Computed values

Formula  Space group  System  Functional  Remark  Result  experiment
Ag2SnTe3  Cc  Se substituting for Te (site 3 of 3), 1 in 18  HSE06  -  energy of substitution -0.17 eV  -
aluminium niobate  F-43m, #216  neutral Al_Nb, supercell size: 24 atoms  r2SCAN  -  net spin magnetisation per cell 2 μ_B; maximum local spin moment 0.398 μ_B  -
InPt2MgBa  I-4m2, #119  Cd_In, substituted fraction x = 1/5  LDA  doubtful: it includes the strain energy of another functional's geometry  energy of substitution 0.42 eV  -
CoLaC  P2_1/c, #14  -  HSE06  doubtful: it includes the strain energy of another functional's geometry  ΔE_f -0.02 eV/atom  -
Sb8Se3  C2/m, #12  -  BEEF-vdW  -  N(E) within ~0.4 eV of E_F 0.166 states/eV per atom  -
Ga2RhRu  P4/mmm, #123  Ag_Rh, substituted fraction x = 1/8  PBEsol  -  energy of substitution 1.36 eV  -
Sc6PTe3Se2  C2/m, #12  Y_Sc (site 2 of 2), substituted fraction x = 1/18  HSEsol  -  N(E) within ~0.4 eV of E_F 0.334 states/eV per atom  -
Hf2CSi  P63/mmc  (11-20) surface, 8.1 Å film  PET-OMat-S (machine-learned potential)  -  surface energy σ 1.88 J/m2  -
Al3Zn2  P-3m1, #164  (11-20) face, 9.8 Å thick  r2SCAN  -  N(E) within ~0.2 eV of E_F 0.379 states/eV per atom  -
Co2Ag  P-3m1  -  SevenNet-0 (machine-learned potential)  -  volume per atom 13.4 Å³/atom  -
Pd3MgP  P2_1/m, #11  (0 1 0) face, 3.9 Å thick  HSE06  -  theoretical band gap E_g 0.00 eV  -
GaAl5P5As  Pm  -  HSE06  -  theoretical largest eigenvalue gap in the neighborhood of the Fermi level 2.103 eV; theoretical energy gap between occupied and unoccupied states 2.103 eV  -
RhRuTi2  Fm-3m, #225  (1 1 0) face, 10.8 Å thick  r2SCAN  -  mean nearest-neighbor separation 2.585 Å; height difference between the highest and lowest nuclei in the film 8.877 Å; min. internuclear distance 2.470 Å  -
Y8CuSe7  I4/mmm  Te substituting for Se (site 2 of 2), 1 in 14  r2SCAN  -  unit-cell parameter a 8.211 Å; c-axis lattice parameter 11.59 Å; ⟨d_NN⟩ (dopant site, 6-fold coordination) 3.003 Å; change in cell volume per atom 1.537 %  -
VSr3Si2O8  P-3m1, #164  neutral Vac_Sr (23-fold site), supercell size: 42 atoms  r2SCAN+D3(BJ)  doubtful: the cell's symmetry or starting geometry may have kept it from a lower structure  maximum local spin moment 1.764 μ_B  -
Ga3ZnPu2  R-3m, #166  -  PET-OMat-S (machine-learned potential)  -  Voigt–Reuss–Hill shear modulus 35.68 GPa; Hill Young's modulus E_H 90.86 GPa; highest Gamma-point phonon wavenumber of the calculated cell 234.9 1/cm; alloy formation enthalpy from the Fd-3m parent compounds PuZn2 and PuGa2 -24.22 meV/atom; Poisson's ratio from the Hill-averaged bulk and shear moduli 0.273; longitudinal wave velocity of the polycrystalline aggregate 3.232 km s⁻¹  -
CeTeCl  -  (001)-oriented film, ~8 Å thick, outermost Te replaced by Se  LDA  -  magnetization M 0.33 μ_B/atom  -
PdPt6Ca3B2  C2/m, #12  neutral V_Pt (12-fold site), 36-atom cell, μ_i = μ_i(pure element)  PBEsol  -  defect formation energy 2.46 eV  -
4H-elemental silver  -  (11-20) face, 8.6 Å thick  EAM (force field)  -  surface energy σ 1.08 J/m2  Ag (Fm-3m): mean surface energy 1.14 J/m²
ZnSnSb2  I-42d  Ta substituting for Zn, 1 in 8  HSE06  doubtful: it includes the strain energy of another functional's geometry  energy of substitution 2.96 eV  -
TaLu3O7  C222_1, #20  Ti_Lu (7-fold site), substituted fraction x = 1/12  HSE06  -  energy of substitution 1.99 eV  -
Cd3MgSSe3  Cm, #8  (0 1 0) face, 4.2 Å thick  r2SCAN  -  theoretical band gap E_g 2.84 eV  -
MgK2H4  I4/mmm, #139  (0 0 1) face, 13.4 Å thick  PBEsol  -  surface energy σ 0.13 J/m2  -
Ga3InLa4  R-3m, #166  -  r2SCAN  -  volume per atom 27.8 Å³/atom  -